First-principles data

Formula; Space group; System; Theory; Remark; Isotropic component of the tin-119 hyperfine tensor [MHz]; Anisotropic ¹¹⁹Sn hyperfine coupling constant b (A∥ = a + 2b) [MHz]
rutile SnO2; P42/mnm, No. 136; Fe incorporated on the Sn sublattice, charge +1, spin 3/2, about D2h symmetry, nucleus: Sn with 6 O at 2.05 to 2.15 Å, 3.72 Å from the atom with the most spin, mean of 4 alike; PBEsol on HSE06 geometries; "the ground state is unsure; the isotropic part lacks core polarization"; -3.93; -0.72